Calculated properties

crystal & case & method & result & experiment \\
\hline
delta′-NbN & started as NiAs type & DFT-PBEsol & mass density 8.363 g/cm³; average distance from each atom to its closest neighbor 2.219 Å; cell length a 2.904 Å; unit cell dimension c 5.813 Å; minimum Nb–neighbor distance d$_{min}$ 2.219 Å & a = 2.97, c = 5.55 Å (δ'); NbN (B1 (NaCl), Fm-3m): density = 8.43 g/cm³ \\
MoS2 & sheet, +0.8% biaxial strain in its plane & DFT-PBEsol & electron affinity χ 4.26 eV & - \\